Simulation summary

optB88-vdW//rev-vdW-DF2 gives CH3CHCH2(a) → CH3CHCH(a) + H(a) on the Si-terminated (110) face of Mo5Si3 (remark: not checked against measurements) a reaction energy with each species adsorbed separately of 0.11 eV.
HSE06-D3(BJ)//r2SCAN+rVV10 gives the etch step *La + *OH + HF(g) → *La-F + H2O(g) (HF turning OH into H2O; once the site has reacted with 1 HF) on adsorbate-free hexagonal La2O3(0001) (simulation box with 1.20 nm² in-plane area) (remark: not checked against measurements) an overall reaction energy (isolated reactants to isolated products) of -0.67 eV.
r2SCAN+rVV10 predicts that the etch step (*NH)2(*O)SiF + HCl(g) → (*NH)(*O)SiClF + *NH2 (HCl breaking the Si-N back bond) on amorphous Si2N2O with 1.7 NH2, 3.4 OH and 3.4 NH per nm² (at the Si that starts bonded to F at 1.59, O at 1.64, N at 1.69 and N at 1.71 Å, whose 1.71 Å bond breaks, 1.18 nm² cell) (remark: not checked against measurements; its edge-sharing tetrahedra may be unusually reactive; one patch of a glass that a learned potential made; one site of one small amorphous model; the surface is metastable, as it has a lower form) has a reaction energy from separated reactants to product of -0.73 eV.
optB88-vdW//rev-vdW-DF2 gives the reaction CH3CH2CH2CH2* → CH3CH2CH2CH* + H* on Al/Ru-terminated RuAl(110) (remark: not checked against measurements) a reaction energy with each species adsorbed separately of -0.25 eV.
r2SCAN+rVV10 gives the reaction Ta-N + HCl → Ta-Cl + H-N of one molecule with one Ta-N bond in Ta3N5 in non-crystalline form (single representative site, r(Ta–N) = 2.12 Å, 6 N on the attacked Ta, 4 Ta on the leaving N, angles to the bond 88°/99°/171°) (remark: this method missed its lab check on reaction energies; a learned potential made the glass; other bonds change too; the search is unsure in glasses with a metal; the molecule splits at another bond first; the attacked bond doesn't fully break) a reaction energy ΔE referenced to the isolated molecule and the bare glass, negative if favorable of 1.46 eV.
optB88-vdW//rev-vdW-DF2 predicts that the elementary step Ti(CH2)* → Ti* + CH2* on the Si/Ti-terminated Ti5Si3(0001) slab (remark: this method puts whole depositions too far uphill; the program warned about an electronic state) has a reaction energy with each species adsorbed separately of -0.28 eV.
optB88-vdW//rev-vdW-DF2 gives SiH4* dissociation to SiH3* + H* on the Co/Si termination of CoSi(100), Cp-precovered at 1.9 nm⁻² (slab area 1.56 × 10⁻¹⁴ cm² per cell) (remark: not checked against measurements) a reaction energy with each species adsorbed separately of -0.28 eV.
r2SCAN on r2SCAN+rVV10 geometries predicts that the reaction Si-O + H2 → Si-H + H-O of one molecule with one Si-O bond in ZrSiO4 in non-crystalline form (typical-bond average, N = 3) (remark: the same calculation in r2SCAN+rVV10 missed its lab check on reaction energies; a learned potential made the glass; the search is unsure in glasses with a metal; at some sites the attacked bond doesn't fully break) has a reaction energy ΔE referenced to the isolated molecule and the bare glass, negative if favorable of 1.96 eV.
optB88-vdW//rev-vdW-DF2 gives the dissociation of adsorbed SiF4 into adsorbed SiF3 and F on Ir(100) (remark: not checked against measurements) a reaction energy with each species adsorbed separately of 0.17 eV.
optB88-vdW//rev-vdW-DF2 predicts that the reaction cyclo[C(CH2CH3)(Si)CHCHCHCH]* → (EtCp)* + Si* on Co/Si-terminated CoSi2(110) (remark: not checked against measurements) has a reaction energy with each species adsorbed separately of -0.02 eV.
optB88-vdW//rev-vdW-DF2 gives the reaction NiCp2* → Ni(Cp)* + (Cp)* on Ni/Si-terminated NiSi(010) (axes b < a < c) (remark: this method puts whole depositions too far uphill) a reaction energy with each species adsorbed separately of -2.41 eV.
RPBE//r2SCAN+rVV10 gives the reaction O-Ga(NMe2)2* + H2O → O-Ga(NMe2)(OH)* + HNMe2 (co-reactant's ligand exchange; following O-H* + Ga(NMe2)3 → O-Ga(NMe2)2* + HNMe2; the grafted Ga is bonded to one O and one OH of the surface) on hydroxylated rutile SnO2(110) with terminal OH at 4.7 nm⁻² and bridging OH at 4.7 nm⁻² (slab model with a 1.29 nm² lateral cell) (remark: not checked against measurements; other bonds change too; sensitive to the slab's thickness; the reference surface relaxed to a lower form; the starting surface has a lower form; the surface rearranged as it relaxed) a reaction energy ΔE, separated reactants → separated products of 0.63 eV, an E(separated products, best site found) − E(separated reactants) of -0.42 eV and an energy of the adsorbed products relative to the separated reactants, before desorption of -0.27 eV.
r2SCAN+rVV10//rev-vdW-DF2 gives the reaction Rh(CO)2* → Rh(CO)* + CO* on Rh(100) (remark: this method puts whole depositions too far uphill) a reaction energy with each species adsorbed separately of 0.11 eV.
HSE06-D3(BJ)//r2SCAN+rVV10 with a CCSD(T) cluster correction gives the reaction N-H* + N-Si(NH2)3* → (N)2Si(NH2)2* + NH3 (condensation; following N-H* + SiCl4 → N-SiCl3* + HCl and then N-SiCl3* + NH3 → N-SiCl2(NH2)* + HCl and then N-SiCl2(NH2)* + NH3 → N-SiCl(NH2)2* + HCl and then N-SiCl(NH2)2* + NH3 → N-Si(NH2)3* + HCl; the grafted Si is bonded to one NH of the surface) on β-phase Si3N4(0001) at coverages of 6.0 NH2 nm⁻² and 6.0 NH nm⁻² (simulation box cross-sectional area: 1.50 nm2) (remark: not checked against measurements; the by-product is still bonded) an E_adsorbed products − E_reactants, before desorption of 1.71 eV.
rev-vdW-DF2//r2SCAN+rVV10 predicts that the etch step (*GeCl)(*Si)2SiCl + H(g) → (*Si)2SiHCl + *GeCl• (H• breaking the Si-Ge dimer bond, from the Si side) on Si0.5Ge0.5(100) 2×1 with a single Cl bonded to each dimer atom (before the step the site Si has bonds of 2.05 (to Cl), 2.35 and 2.36 (to Si) and 2.47 Å (to Ge), 1.22 nm² slab cell) (remark: not checked against measurements; one random arrangement of the alloy) has a reaction energy from the separated reactants to the product of -1.63 eV.
r2SCAN+rVV10 predicts that the reaction O-AlEt(OH)* + H2O → O-Al(OH)2* + C2H6 (co-reactant's ligand exchange; following O-H* + AlEt3 → O-AlEt2* + C2H6 and then O-AlEt2* + H2O → O-AlEt(OH)* + C2H6; the grafted Al is bonded to one O and one OH of the surface) on OH-terminated α-cristobalite SiO2(101) with 4.9 OH nm⁻² as single silanols (simulation box cross-sectional area: 1.63 nm2) (remark: not checked against measurements) has an overall reaction energy ΔE (isolated reactants → isolated products) of -1.58 eV, a reaction energy ΔEr before product desorption, referenced to the separated reactants of -1.85 eV and an energy of desorption of the volatile reaction product of 0.28 eV.
rev-vdW-DF2 predicts that the reaction Si3H8* → SiH3SiH2* + SiH3* on Si-terminated Mo3Si(110) precovered with 3.0 CO per nm² (1.35 nm² cell) (remark: not checked against measurements; it may split as it lands; an adsorbate has partly split) has a reaction energy with each species adsorbed separately of -1.06 eV.
optB88-vdW//rev-vdW-DF2 predicts that the reaction Ti(N(CH3)2)CpN* → Ti(N(CH3)2)(Cp)* + N* on N/Ti-terminated TiN(100) (remark: this method puts whole depositions too far uphill) has a reaction energy with each species adsorbed separately of 2.61 eV.
rev-vdW-DF2 predicts that HI* dissociation into H* and I* on O-covered Ru(0001) (11.8 O atoms nm⁻²) (slab area 1.02 × 10⁻¹⁴ cm² per cell) (remark: not checked against measurements) has a reaction energy with each species adsorbed separately of -0.77 eV.
r2SCAN+rVV10//rev-vdW-DF2 predicts that the step Al(CH3)3* + ZrBr4* → Al(CH3)3Br* + ZrBr3* on ZrAl3(110) (D0_23 structure, Al-terminated) (remark: this method puts whole depositions too far uphill) has a reaction energy with each species adsorbed separately of 1.32 eV.
r2SCAN+rVV10//rev-vdW-DF2 gives MoOCl* → MoO* + Cl* on the Mo/Si-terminated (110) surface of tetragonal MoSi2 (remark: this method puts whole depositions too far uphill) a reaction energy with each species adsorbed separately of 1.41 eV.
r2SCAN+rVV10//rev-vdW-DF2 predicts that the reaction Co(CH3N(CH2)CH2CH2N(CH3)CH3)* → Co* + CH3N(CH2)CH2CH2N(CH3)CH3* on Al/Co-terminated CoAl(110) precovered with 2.2 I per nm² (slab area 0.91 × 10⁻¹⁴ cm² per cell) (remark: this method puts whole depositions too far uphill; the energy of spin polarization is rev-vdW-DF2's; the slab's lower magnetic state isn't used) has a reaction energy with each species adsorbed separately of 0.73 eV.
RPBE//rev-vdW-DF2 gives the reaction TiBr* → Ti* + Br* on Si/Ti-terminated C54-TiSi2(131) (axes a < b < c) (remark: this method puts whole depositions too far uphill) a reaction energy with each species adsorbed separately of 0.63 eV.
r2SCAN+rVV10//rev-vdW-DF2 predicts that the reaction AlH2(hfac)* → AlH2* + hfac* on Al/Cu-terminated η2-CuAl(001) (axes b < c < a) (hfac: hexafluoroacetylacetonate) (remark: this method puts whole depositions too far uphill) has a reaction energy with each species adsorbed separately of 0.94 eV.
r2SCAN+rVV10//rev-vdW-DF2 predicts that the elementary step Hf(NH2)Br4* → Hf(NH2)Br3* + Br* at the Hf/N-terminated (100) surface of HfN (remark: this method puts whole depositions too far uphill) has a reaction energy with each species adsorbed separately of -0.69 eV.
RPBE//rev-vdW-DF2 gives TiI* dissociation to Ti* + I* on Al-terminated Al3Ti(110) at a preadsorbed Al(CH3) density of 5.7 nm⁻² (slab area 1.4 × 10⁻¹⁴ cm² per cell) (remark: this method puts whole depositions too far uphill; the layer rearranges into a lower form than its reference; the layer has a lower arrangement that the search missed; the search may have missed a lower arrangement of the layer) a reaction energy with each species adsorbed separately of 0.20 eV.
r2SCAN on r2SCAN+rVV10 geometries gives the reaction B-N + HBr → B-Br + H-N of one molecule with one B-N bond in amorphous sp²-bonded BN (at one 1.48 Å bond picked for a low product, with the attacked B bonded to 3 N, and the leaving N to 3 B at angles of 102° and 143° to the bond) (remark: the same calculation in r2SCAN+rVV10 missed its lab check on reaction energies; the glass is a bond-switching model; other bonds change too; the molecule splits at another bond first) a reaction energy ΔE referenced to the isolated molecule and the bare glass, negative if favorable of -1.65 eV.
rev-vdW-DF2 on r2SCAN+rVV10 geometries predicts that the reaction Mg-O + HF → Mg-F + H-O of one molecule with one Mg-O bond in CaMgSi2O6 in non-crystalline form (for a single typical 1.97 Å bond, target Mg 4-fold coordinated by O, leaving O attached to 1 Si and 2 Mg at 112° and 125° to the bond) (remark: the same calculation in r2SCAN+rVV10 missed its lab check on reaction energies; a learned potential made the glass; other bonds change too; the search is unsure in glasses with a metal; the molecule falls apart with no barrier; the attacked bond doesn't fully break) has a reaction energy ΔE referenced to the isolated molecule and the bare glass, negative if favorable of -0.15 eV.
rev-vdW-DF2//r2SCAN+rVV10 predicts that the etch step (*Ge)SiCl3 + Cl(g) → *Ge• + SiCl4(g) (Cl• breaking the last Si-Ge back bond, from the Si side) on Ge(111) capped by a monolayer of H, one on each topmost Ge (periodic surface cell, 1.25 nm² in area) (remark: not checked against measurements; its electronic state is in doubt; without the halogen atom's spin-orbit coupling) has an overall reaction energy, separated reactants to separated products of -2.06 eV and a ΔE from separated reactants to adsorbed products, prior to desorption of -2.31 eV.
rev-vdW-DF2//r2SCAN+rVV10 predicts that the etch step *Ta + *Cl → TaCl(g) (the Ta is an adatom, and takes Cl from the terrace) on Ta(110) with a terrace Cl coverage of 0.8 nm⁻² (periodic surface cell, 1.23 nm² in area) (remark: not checked against measurements; its electronic state is in doubt) has an energy of reaction to the adsorbed products, desorption energy not included of 0.45 eV and a ΔE_reaction (product adsorbed, most stable form found) of 0.42 eV.
r2SCAN+rVV10 predicts that the reaction As-Se + HCl → As-Cl + H-Se of one molecule with one As-Se bond in As2Se3 in non-crystalline form (lowest among the bonds of this kind examined) (remark: this method missed its lab check on reaction energies; a learned potential made the glass) has a reaction energy ΔE referenced to the isolated molecule and the bare glass, negative if favorable of -0.27 eV.
PBE0-D3(BJ) on r2SCAN+rVV10 geometries predicts that the reaction Si-O + H2S → Si-SH + H-O of one molecule with one Si-O bond in organosilicate glass (SiCOH) with CH2 as a quarter of its bridges (modelled as Si32C16O48H32) (at one 1.62 Å bond picked for a low product, with the attacked Si bonded to 4 O, and the leaving O to 2 Si at an angle of 131° to the bond) (remark: the same calculation in r2SCAN+rVV10 missed its lab check on reaction energies; the glass is a bond-switching model) has a reaction energy ΔE referenced to the isolated molecule and the bare glass, negative if favorable of 0.26 eV.